DFT results

HISS run on CaF₂ [Fm3̄m], Y incorporated on the Ca sublattice (YCa), net spin 1 μB at charge 0 and 0 μB at charge -1, in a metastable form at charge 0 (remark: one charge is never the lowest (negative U); this method missed its lab check) finished: ε(-/0) − E_v = 9.42 eV, E_c − ε(-/0) = 1.18 eV
rev-vdW-DF2 run on reaction Co(tmeda)Cl2* → Co(CH3N(CH2)CH2CH2N(CH3)CH3)Cl2* + H* on Co/Si-terminated CoSi(100) precovered with 6.4 Cl per nm², 1.56 nm² cell, tmeda: tetramethylethylenediamine (remark: this method missed its lab check on clean surfaces' barriers; the barrier may be too low, as DFT didn't follow the whole path) finished: transition-state energy relative to the adsorbed reactant = 1.29 eV
HISS run on O vacancy plus H close to the interface between monoclinic-phase HfO₂(001) and amorphous SiO₂, 2.0 Å into the amorphous SiO2 from interface 1 (remark: one site in one model; one charge is only metastable; includes a wider rearrangement of the stack; the same calculation in HSE06 missed its lab check) finished: (+1/0) charge transition level above the VBM of monoclinic HfO₂ = 7.24 eV
r2SCAN+rVV10//rev-vdW-DF2 run on dissociation of adsorbed SiH₂Cl₂ into adsorbed SiH₂Cl and Cl on O-covered, Si-terminated tetragonal WSi₂(112) (12.9 O nm⁻²), 1.24 nm² cell (remark: the same calculation in rev-vdW-DF2 missed its lab check on clean surfaces' barriers; the barrier may be too high, as the path starts above the reactants' lowest state; the surface itself rearranges; the layer rearranges into a higher form than its reference, and a lower one may exist; may include a further rebuilding of the surface; it binds differently on the clean surface) finished: TS energy shift, covered minus clean surface, gas-referenced = 1.68 eV
HSE06 + transition-state theory with a kT/h prefactor run on O vacancy close to the GaN(0001)/HfO₂ interface, 0.8 Å into the amorphous HfO2 from interface 1, the Ga face, (0001), of GaN against HfO2, total charge +2, reaction: H in the O vacancy + H on a nearby anion → the vacancy + H2 (remark: one path at one site in one model; may include a change elsewhere in the stack; the reactants have a lower arrangement; not checked against measurements) finished: log10 k_f (k_f in s⁻¹, ZPE-corrected) at 125 °C = -2.7, log10 k_f (k_f in s⁻¹, ZPE-corrected) at 400 °C = 3.9
ωB97M-V/SMD//B3LYP-D4 run on aqueous cleavage of the Ge-H bond of GeH2(GeH3)-H (a cluster model of germanium) by acid hydrolysis with H3O⁺, 3 further explicit waters, etchant at 1 mol/L, direct path with no adduct (remark: this method missed its lab check) finished: ΔG of the reactant complex vs. separated reactants (25 °C) = 30.6 kJ/mol, ΔG(separated reactants → TS) at 25 °C for Ge–H rupture accompanied by Ge–O formation and 2 H transfers = 144.1 kJ/mol, relative free energy of the product complex (PC) at 25 °C, with the sum of the isolated reactants set to zero = 28.4 kJ/mol
rev-vdW-DF2 run on the reaction Al(acac)I* → AlI* + acac* on Al-terminated Ni2Al3(10-11), acac: acetylacetonate (remark: this method missed its lab check) finished: transition-state energy relative to the adsorbed reactant = 1.02 eV
ωB97M-V/SMD//B3LYP-D4 with no outer waters and a literature proton hydration energy run on aqueous acid–base equilibrium [Zr(C₂H₃O₂)₂(OH)₂(H₂O)] ⇌ H⁺ + [Zr(C₂H₃O₂)₂(OH)₃]⁻, ligand, in any protonation state: acetate (remark: this method missed its lab check; the method's mean absolute error on like measurements is 4.1 log units) finished: pKa (25 °C) = 4.6, standard molar Gibbs energy of reaction at 25 °C = 26.5 kJ/mol
LAK on r2SCAN geometries run on non-crystalline In-Zn oxide of metal composition In:Zn = 2:1, O atom (bonded to 3 In and 1 Zn at 1.99 to 2.21 Å), defect-free, quenched sample 6 (remark: such values missed their lab check; a learned potential made the glass) finished: ¹⁷O C_Q = -2.82 MHz
GGA-PBEsol run on a 4-atom Sn cluster on bare C54-TiSi2(001), lowest form found, unreacted with the surface (remark: the same calculation in r2SCAN+rVV10 missed its lab check; a cluster changed between flat and heaped in this method; the thin slab distorts; the surface is metastable, as it has a lower form) finished: energy gain per atom on clustering of isolated adatoms (positive if clustering is favorable) = -0.07 eV, E_frag (2 + 2 atoms, fragments adsorbed) = -0.19 eV
RPBE run on Al substituting for Ru at the Σ9 (221)[11̄0] symmetric tilt grain boundary in CsCl-type RuAl, one antisite atom per 0.80 nm² (remark: not checked against measurements) finished: lowest segregation energy, referenced to a substitutional site in bulk RuAl (negative values favour segregation) = -0.72 eV
PBE0-D3(BJ) on r2SCAN+rVV10 geometries run on non-crystalline GeSe, reaction Ge-Se + NH3 → Ge-NH2 + H-Se of one molecule with one Ge-Se bond, at one 2.43 Å bond picked for a low transition state, with the attacked Ge bonded to 2 Se and 2 Ge, and the leaving Se to 2 Ge at an angle of 94° to the bond (remark: the same calculation in r2SCAN+rVV10 missed its lab check on reaction energies; a learned potential made the glass; other bonds change too) finished: energy of reaction from the separated gas molecule and glass, negative when energetically favored = 0.52 eV
RPBE on r2SCAN geometries run on MoP [P-6m2], Cr migration by the interstitial mechanism finished: μ(Cr) at the transition state = 0.75 μ_B
r2SCAN meta-GGA run on interstitial H in amorphous In-Hf-Zn oxide (In:Hf:Zn = 3:1:2), mean over samples (remark: a learned potential made the glass; the activation energy is too high, to judge by measurements on In-Ga-Zn oxides) finished: macroscopic migration barrier, highest saddle on the easiest long-range path minus deepest-site energy, q = +1 = 1.31 eV
r2SCAN with semicore states run on non-crystalline Ga-Zn oxide of metal composition Ga:Zn = 1:2, O atom (bonded to 4 Zn at 1.87 to 2.16 Å), defect-free, quenched sample 4 (remark: such values missed their lab check; a learned potential made the glass) finished: ¹⁷O C_Q = 1.96 MHz
PBEsol on rescaled r2SCAN geometries run on Ti₂CN [I4₁/amd], F trapped at a vacancy of N, F next to 6 Ti, including the vacancy's formation, F taken from F2 gas, removed N referred to the pure element (remark: not checked against measurements) finished: heat of solution without zero-point correction = -0.79 eV, ΔE_sol (with r2SCAN ZPE correction) = -0.78 eV